compound  symmetry  case  method  remark  γ$_{surf}$ [J/m²]
Nb$_2$RuSi$_2$ (100)  P4/mbm  6.1 Å film  DFT (r2SCAN)  -  2.62
YIrPtSi2  P4/nmm  (100) surface, 10.2 Å film  HSE12  doubtful: it includes the strain energy of another functional's geometry  1.94
PbZrF6  Cmme  (110) surface, 12.5 Å film  r2SCAN+rVV10  -  0.52
AgBr$_3$ (11$\bar{2}$0)  R$\bar{3}$m  8.4 Å film  DFT (r2SCAN)  -  0.08